Calculated properties

Ba2TiSnO6 in Pmm2, -0.5% biaxial strain in the (010) plane
functional: GGA-PBE
E_strain: 0.619 meV per atom
mean in-plane normal stress in the tension-positive convention: -1.200 GPa

monoclinic nickel monoaluminide (NiAl) in C2/m, -1% biaxial strain in the (010) plane
functional: EAM (force field)
E_strain: 2.375 meV per atom
mean in-plane normal stress in the tension-positive convention: -3.117 GPa

orthorhombic In7NP3As3 in Imm2, +0.75% biaxial strain in the (001) plane
functional: GGA-PBEsol
E_strain: 0.688 meV per atom
mean in-plane normal stress in the tension-positive convention: 0.625 GPa

monoclinic ordered W0.6Mo0.4 in C2/m, +2% biaxial strain in the (010) plane
functional: PET-OMAD-S (machine-learned potential)
E_strain: 15.91 meV per atom
mean in-plane normal stress in the tension-positive convention: 7.921 GPa